DFT results

| Compound | Space group | System | Functional | Remark | Result |
|---|---|---|---|---|---|
| CoAl5 | I4/mcm | - | DFT-LDA | - | density of states within about 0.4 eV of the Fermi energy 0.344 states/eV per atom |
| Cr$_7$V(100) surface | No. 139 | 8.0-Å-thick slab | vdW-DF2 | - | density of states within about 0.2 eV of the Fermi energy 0.988 states/eV per atom |
| RhSr$_3$N$_3$ | No. 176 | Co$_{\mathrm{Rh}}$, substitution level 1/4 | HSE | doubtful: the cell isn't fully relaxed | density of states within about 0.4 eV of the Fermi energy 0.109 states/eV per atom; spin polarization near E$_F$ -1.57 %; total magnetization of the cell 4 μB; highest spin magnetic moment among all atomic sites 2.535 μB |
| Ir$_2$TiScLa(100) surface | No. 119 | 8.5-Å-thick slab | TM | - | work function φ 3.33 eV |
| W$_4$TiCN$_4$ | No. 38 | Vac$_{\mathrm{N}}^{×}$ (site 4 of 4), vs. pure elements, 50 atoms/cell | MACE-MPA-0 (machine-learned potential) | - | defect formation enthalpy ΔH$_f$ 2.90 eV |
| Al$_3$Pd$_4$Hf | No. 166 | - | GGA-PBEsol | - | min. optical phonon freq. at Γ (imag. as negative) 66.62 cm^-1 |
| Sn$_3$InSe$_4$(110) surface | No. 123 | 14.8-Å-thick slab | HSE03 | doubtful: the k-mesh, or the interpolation on it, may be too coarse | density of states within about 0.2 eV of the Fermi energy 0.206 states/eV per atom |
| K$_2$SiAs$_2$ | No. 72 | Se$_{\mathrm{As}}$, substitution level 1/12 | PBEsol+D3(BJ) | - | total magnetization of the cell 1 μB; highest spin magnetic moment among all atomic sites 0.306 μB |
| LaLiGe$_2$(001) surface | No. 62 | 21.5-Å-thick slab | r2SCAN+SOC | doubtful: it includes the strain energy of another functional's geometry | surface energy γ 1.05 J/m² |
| ZnMnCr$_2$F$_8$(100) surface | No. 12 | 6.8-Å-thick slab | HSE | not the ground state | electron affinity χ 2.54 eV |
| YLaO$_3$ | No. 187 | Ba$_{\mathrm{La}}$, substitution level 1/6 | WC | doubtful: it includes the strain energy of another functional's geometry | substitutional energy 3.61 eV |
| ScAgGe | P-6m2 | Ga substituting for Ge, 1 in 12 | r²SCAN | - | density of states within about 0.4 eV of the Fermi energy 0.256 states/eV per atom |
| YRhAl4Ge2 | R-3m | neutral Al-on-Ge antisite, 32-atom cell | HSE | - | density of states within about 0.4 eV of the Fermi energy 0.235 states/eV per atom |
| NiCo$_2$(110) surface | No. 139 | 8.6-Å-thick slab | GGA-PBEsol | - | surface energy γ 2.87 J/m² |
| Cr$_4$TaSc | No. 216 | - | GGA-PBEsol | - | Poisson's ratio (Hill) 0.337 |
| Ti$_4$CuFeSi$_4$ | No. 8 | - | GGA-PBEsol | - | formation energy per atom -0.70 eV atom⁻¹ |
| GaCoRhNb(110) surface | No. 216 | 4.3-Å-thick slab | HSE | - | net spin moment 0.05 μB per atom |
| NbIrZn | P-62m | Ga substituting for Zn, 1 in 9 | HSE12s | doubtful: the cell isn't fully relaxed | density of states within about 0.4 eV of the Fermi energy 0.538 states/eV per atom |
| CdAg$_2$SiSe$_2$Te$_2$ | No. 5 | Bi$_{\mathrm{Si}}$, substitution level 1/4 | r²SCAN | - | lattice constant a 13.90 angstrom; b 6.125 angstrom; c lattice constant 6.102 angstrom; average distance from the dopant site to its 4 nearest neighbors 2.837 angstrom; per-atom volume change ΔV/V$_0$ 3.114 % |
| Al$_3$Ag$_4$(010) surface | No. 8 | 4.4-Å-thick slab | r²SCAN | - | density of states within about 0.2 eV of the Fermi energy 0.448 states/eV per atom |
| AuBaGe | - | (11$\bar{2}$0)-oriented film, with a thickness of about 9 Å, orientation given in the ordered crystal's own axes | r²SCAN | - | density of states within about 0.2 eV of the Fermi energy 0.953 states/eV per atom |
| GaIr$_8$Nb$_2$Y$_4$Si$_5$ | No. 5 | small pair separation | GGA-PBEsol | - | density of states within about 0.4 eV of the Fermi energy 0.557 states/eV per atom; E$_{int}$ of the pair (< 0 for attraction) 0.083 eV |
| In$_5$YCa$_4$(110) surface | No. 123 | 10.7-Å-thick slab | HSE | - | work function φ 3.38 eV |
| Nb$_3$As$_2$P | No. 44 | - | GGA-PBEsol | - | density of states within about 0.4 eV of the Fermi energy 0.266 states/eV per atom |
| LaPtPdIn | P-6m2 | (11-20) surface, 11.5 Å film | HSE03 | doubtful | density of states within about 0.2 eV of the Fermi energy 0.433 states/eV per atom |
| Pd$_8$Pt$_3$Mg$_2$(010) surface | No. 2 | 5.9-Å-thick slab | rev-vdW-DF2 | doubtful: it includes the strain energy of another functional's geometry | surface energy γ 1.86 J/m² |
| CoRuZrSc | No. 216 | Pd$_{\mathrm{Co}}$, substitution level 1/8 | r2SCAN+rVV10 | doubtful: the cells may be in different spin or electronic states, so their differences needn't come from the stated change | substitutional energy -2.28 eV |
| Ni$_4$BaO$_8$ | No. 166 | W$_{\mathrm{Ni}}$ (site 1 of 2), with 25% tungsten | MS1 | - | total magnetization of the cell 4 μB; highest spin magnetic moment among all atomic sites 1.165 μB |
| Al$_4$YMg(100) surface | No. 71 | 8.9-Å-thick slab | r²SCAN | - | density of states within about 0.2 eV of the Fermi energy 0.515 states/eV per atom |
| Ge6SSeTe4 | Pm, no. 6 | neutral selenium antisite on the germanium site (Se_Ge) (next to 1 S), 24-atom cell, from the pure elements | r2SCAN+SOC | doubtful: it includes the strain energy of another functional's geometry | defect formation enthalpy ΔH$_f$ 0.62 eV |
| Ba3SSe2 | P-3m1 | N substituting for S, 1 in 4 | GGA-PBEsol | - | total magnetization of the cell 0.999 μB; highest spin magnetic moment among all atomic sites 0.554 μB |
| GaCuTi$_4$N$_2$ | No. 187 | Au$_{\mathrm{Cu}}$, substitution level 1/4 | GAM | - | density of states within about 0.4 eV of the Fermi energy 0.552 states/eV per atom |